revTPSS predicts that a 2D form of SnGeSe$_2$ (remark: doubtful: it includes the strain energy of another functional's geometry) has a mixing energy relative to isostructural GeSe and SnSe sheets of 7.419 meV per atom.